DFT results

When the (110) face of Ba5AgZn4 (#123) (8.5 Å film) is calculated with DFT-PBEsol, the average DOS within approximately ±0.2 eV of the Fermi level is 0.957 states/eV per atom. We ran DFT-PBEsol on the (010) face of Ba2GaSnAs (#11) (4.6 Å film) and found that its γ_surf is 0.6 J/m^2. When iodine on the tellurium site (ITe) in PtTe (#166) (1 in 26) is calculated with r2SCAN+D3(BJ), the energy of substitution is 0.3 eV. When the (110) surface of ZrTi2V2N5 (I4/mmm) (8.5 Å film) is calculated with DFT-PBEsol, the γ_surf is 1.2 J/m^2. We ran rVV10 on a neutral fluorine interstitial (F_i) in Pt3SnSeS7 (#8) (24-atom cell, from the pure elements) (remark: doubtful: it relaxed to a cell whose proportions differ from the given one's by over 8%) and found that its E_f is -0.8 eV. When a neutral Cu vacancy (next to 6 Cu and 6 Si) in Cu3Si2 (R-3m) (35-atom cell) is calculated with DFT-r2SCAN, the mean outward relaxation of the nearest neighbours around the defect is -0.049 Å and the greatest distance moved by any host atom is 0.083 Å. When the (110) surface of RuB (I41md) (6.0 Å film) is calculated with DFT-r2SCAN, the average nearest-neighbor distance is 1.921 Å, the geometric slab thickness excluding atomic radii is 4.848 Å and the shortest interatomic distance is 1.735 Å. When Ta3W5 (Im-3m) is calculated with EAM (force field), the compression modulus is 260 GPa. When arsenic on the germanium site (AsGe) (site 1 of 3) in Ba2Mg3AlGe4 (#115) (5% As) is calculated with DFT-PBEsol (remark: doubtful: the cells may differ in a second way, such as a distortion that only some of them made, so their differences needn't come from the stated change), the average DOS within approximately ±0.4 eV of the Fermi level is 0.223 states/eV per atom. When Zn2SnGeAs4 (#82) is calculated with HSEsol, the average electron effective mass is 0.04 mₑ. When tellurium on the indium site (TeIn) in β-InSe (1 in 16) is calculated with rev-vdW-DF2, the energy of substitution is 2.2 eV. We ran DFT-HSE06 on the (11-20) face of Zr3N2 (#160) (4.8 Å film) and found that its calculated band gap is 0.0 eV. When the (101) surface of MgSc5Pt4 (P4/mmm) (9.8 Å film) is calculated with PET-MAD-S 1.6 (machine-learned potential), the γ_surf is 1.6 J/m^2. When Hf4ZrC5 (I4/mmm) is calculated with DFT-r2SCAN, the lattice parameter along the a axis is 3.293 Å and the c lattice constant is 23.26 Å. We ran optB88-vdW on AgCu2MnSe4 (I-42m) (remark: doubtful: it includes the strain energy of another functional's geometry) and found that its formation energy per atom is -0.2 eV/atom. When Zr4C2O (#2) is calculated with TM, the average DOS within approximately ±0.4 eV of the Fermi level is 0.342 states/eV per atom. When Ir3Rh5Sn4 (#6) is calculated with DFT-r2SCAN, the D_calc is 13.69 g/cc, the average nearest-neighbor distance is 2.669 Å, the lattice parameter along the a axis is 5.595 Å, the lattice constant b is 4.179 Å, the c lattice constant is 8.126 Å and the lattice angle β of the conventional cell is 90.22 deg. We ran SCAN+rVV10 on neutral antisite tin on the iron sublattice (SnFe) in Fe3Sn7 (#229) (40-atom cell, Fe-rich) (remark: doubtful: it includes the strain energy of another functional's geometry) and found that its E_f is -0.4 eV. We ran DFT-HSE06 on a (100) surface slab of Pd8CuIn2 (about 13 Å thick (on the ordered crystal's own axes), with Ag for the outermost In) and found that its calculated band gap is 0.0 eV. We ran DFT (LDA) on a neutral bismuth monovacancy (VBi) (site 1 of 3) in MgBi4O8 (#2) (26-atom cell, from the pure elements) and found that its E_f is 6.1 eV. When neutral antisite aluminum on the yttrium sublattice (AlY) in Y3IrPd2Al3 (#157) (27-atom cell, from the pure elements) is calculated with DFT-HSE06 (remark: doubtful: it includes the strain energy of another functional's geometry), the E_f is 1.0 eV. We ran DFT-PBEsol on Li4SiGeS6 (Cm) and found that its atomic volume is 20 Å³ per atom. When tantalum on the zirconium site (TaZr) (next to 4 Mo and 9 Zr) in Zr5Mo (#123) (1 in 20) is calculated with r2SCAN+rVV10, the energy of substitution is -0.1 eV. We ran r2SCAN+rVV10 on phosphorus on the oxygen site (PO) (site 1 of 3) in Mg5ZnO6 (#155) (1 in 24) and found that its energy of substitution is 8.9 eV. We ran DFT-PBEsol on the (001) face of epsilon-Au3In (5.1 Å film) and found that its average DOS within approximately ±0.2 eV of the Fermi level is 0.370 states/eV per atom. When the (100) face of Al2TeSe4 (#87) (11.2 Å film) is calculated with DFT-HSE06, the calculated band gap is 1.8 eV. When the (100) face of CaO2 (#33) (3.5 Å film) is calculated with DFT-r2SCAN, the γ_surf is 1.0 J/m^2. We ran r2SCAN+D3(BJ)-ATM on neutral antisite mercury on the selenium sublattice (HgSe) (site 4 of 5) in Hg3Zn2Se5 (#8) (30-atom cell, from the pure elements) and found that its E_f is 1.7 eV. We ran DFT-r2SCAN on TaFe4Zn (#216) and found that its lattice parameter along the a axis is 6.736 Å. We ran DFT-HSE06 on the (100) face of CaRh2GaSi (#107) (8.2 Å film) and found that its work function φ is 4.1 eV. When the (100) face of TiAl3-type VPd3 (7.6 Å film) is calculated with DFT-PBEsol (remark: not the ground state), the work function φ is 4.8 eV. We ran DFT-HSE06 on ruthenium on the rhodium site (RuRh) in ScHfIrRh (#216) (1 in 8) and found that its energy of substitution is 0.3 eV.